When La3Al2 [P42/mnm] is calculated with r2SCAN meta-GGA, the calculated density is 5.19 g/cm³, the formation energy with respect to competing phases is 58 meV/atom, the cohesive energy (E_coh) is 4.12 eV atom⁻¹ and the density of states at the Fermi level is 0.91 per eV per atom.

We ran r2SCAN+rVV10 on Ni2MnGa [I4/mmm] and found that its calculated density is 8.48 g/cm³, its formation energy with respect to competing phases is -39 meV/atom, its cohesive energy (E_coh) is 4.48 eV atom⁻¹ and its density of states at the Fermi level is 0.35 per eV per atom. In the lab, Ni2MnGa (L2_1, Fm-3m) shows a density of 8.22 g/cm³ (single crystal, X-ray density from cell with a = 5.805 A, X-ray diffraction).

We ran HSE06 hybrid DFT on Cu2SBr [I-42d] and found that its calculated density is 4.78 g/cm³ and its formation energy with respect to competing phases is 78 meV/atom.

We ran r2SCAN meta-GGA on Rh2NbGa [I4/mmm] and found that its calculated density is 10.39 g/cm³, its formation energy with respect to competing phases is -34 meV/atom, its cohesive energy (E_coh) is 5.71 eV atom⁻¹ and its density of states at the Fermi level is 0.35 per eV per atom.

When Sc2GeS [I41/amd] is calculated with r2SCAN meta-GGA, the calculated density is 4.16 g/cm³, the formation energy with respect to competing phases is 3 meV/atom, the cohesive energy (E_coh) is 5.26 eV atom⁻¹ and the density of states at the Fermi level is 0.15 per eV per atom.

When Sc7Si2Te2 [Imm2] is calculated with r2SCAN+rVV10, the calculated density is 4.30 g/cm³, the formation energy with respect to competing phases is 36 meV/atom, the cohesive energy (E_coh) is 4.90 eV atom⁻¹ and the density of states at the Fermi level is 0.622 per eV per atom.

When ordered Hf0.5Zr0.5N [P4/mmm] is calculated with r2SCAN meta-GGA, the calculated density is 10.46 g/cm³, the formation energy with respect to competing phases is 64 meV/atom, the cohesive energy (E_coh) is 7.31 eV atom⁻¹ and the density of states at the Fermi level is 0.31 per eV per atom.

When DyAlCO [P63mc] is calculated with r2SCAN meta-GGA, the calculated density is 6.76 g/cm³ and the formation energy with respect to competing phases is 27 meV/atom.

We ran r2SCAN+rVV10 on stannite Cu2ZnGeS4 [I-42m] and found that its calculated density is 4.46 g/cm³, its formation energy with respect to competing phases is -2 meV/atom and its cohesive energy (E_coh) is 3.85 eV atom⁻¹. In experiments on it, the density is 4.354 g/cm³ (stannite, 300 K, X-ray).

We ran r2SCAN meta-GGA on Cd2Nb2O7 [Fd-3m] and found that its calculated density is 6.19 g/cm³, its formation energy with respect to competing phases is 13 meV/atom and its cohesive energy (E_coh) is 5.52 eV atom⁻¹. Experiment gives it a density of 6.28 g/cm³ (cubic, 298 K).

When Ca2SiS4 [Pnma] is calculated with r2SCAN meta-GGA, the calculated density is 2.28 g/cm³, the formation energy with respect to competing phases is -41 meV/atom and the cohesive energy (E_coh) is 4.71 eV atom⁻¹.

We ran r2SCAN meta-GGA on Fe2Co3Ge [P-3m1] and found that its calculated density is 8.64 g/cm³, its formation energy with respect to competing phases is 2 meV/atom, its cohesive energy (E_coh) is 4.77 eV atom⁻¹ and its density of states at the Fermi level is 0.21 per eV per atom.

When CdZnSb2 [P212121] is calculated with r2SCAN meta-GGA, the calculated density is 6.50 g/cm³, the formation energy with respect to competing phases is 22 meV/atom and the cohesive energy (E_coh) is 1.98 eV atom⁻¹.

When Mg2TiN2 [P-3m1] is calculated with r2SCAN+rVV10, the calculated density is 3.45 g/cm³, the formation energy with respect to competing phases is 77 meV/atom, the cohesive energy (E_coh) is 4.86 eV atom⁻¹ and the density of states at the Fermi level is 0.32 per eV per atom.

When BaMg2 [P63/mmc] is calculated with r2SCAN meta-GGA, the calculated density is 3.03 g/cm³, the formation energy with respect to competing phases is -25 meV/atom, the cohesive energy (E_coh) is 1.92 eV atom⁻¹ and the density of states at the Fermi level is 0.83 per eV per atom.

We ran r2SCAN meta-GGA on LiSc2Mg8 [C2/m] and found that its calculated density is 1.96 g/cm³, its formation energy with respect to competing phases is 26 meV/atom, its cohesive energy (E_coh) is 2.13 eV atom⁻¹ and its density of states at the Fermi level is 0.60 per eV per atom.